{"formula": "ordered InAs0.8Sb0.2", "sg": "I-4m2", "case": "+2.4% uniaxial strain along [001]", "xc": "DFT (r2SCAN)", "remark": "without LO-TO splitting", "highest Γ-point phonon frequency [cm-1]": 222}
{"formula": "Ag2AuCu5", "sg": "Cmmm", "xc": "DFT (r2SCAN)", "mean atomic volume [A^3/atom]": 13.7}
{"formula": "Sn4Si3C", "sg": "P3m1", "xc": "GAM", "mean atomic volume [A^3/atom]": 25.3}
{"formula": "MgIr3", "sg": "Imm2", "case": "-1.5% biaxial strain in the (001) plane", "xc": "hybrid DFT (HSE06)", "calculated band gap [eV]": 0.00}
{"formula": "Ti2TaAl3", "sg": "Pmmm", "xc": "HSE12s", "incompressibility [GPa]": 137}
{"formula": "YAuP2", "sg": "I-4m2", "case": "on the lattice of YNiP2", "xc": "WC", "calculated band gap [eV]": 0.00}
{"formula": "BaAgSn", "sg": "P-6m2", "xc": "OFR2", "remark": "doubtful", "DOS within ~0.2 eV of EF [states/eV per atom]": 0.447}
{"formula": "Rh2ZnIn", "sg": "P4/mmm", "case": "+2% biaxial strain in the (110) plane, other dimensions held", "xc": "PET-OMat-S (machine-learned potential)", "remark": "without LO-TO splitting", "highest Γ-point phonon frequency [cm-1]": 182}
{"formula": "InGa2Sb2P", "sg": "Cmc21", "xc": "DFT (LDA)", "remark": "doubtful: it includes the strain energy of another functional's geometry", "enthalpy of mixing ΔH_mix from the Cmc21 end members InGa2P3 and InGa2Sb3 [meV per atom]": 34.26}
{"formula": "Mg2CdZnTe4", "sg": "Cm", "xc": "PET-OMat-S (machine-learned potential)", "mean atomic volume [A^3/atom]": 33.7}
{"formula": "Sc4S4TeSe", "sg": "C2/m", "xc": "r2SCAN+rVV10", "remark": "doubtful: it includes the strain energy of another functional's geometry", "E_form [eV/atom]": -2.05}
{"formula": "MgYScIn", "sg": "F-43m", "xc": "DFT-PBEsol", "stiffness matrix element C44 [GPa]": 62.16, "Drude plasma energy ħω_p averaged over directions [eV]": 2.635, "product of resistivity and electron mean free path, averaged over directions [10⁻¹⁶ Ω m²]": 21.23, "Poisson's ratio (Voigt–Reuss–Hill average)": 0.278}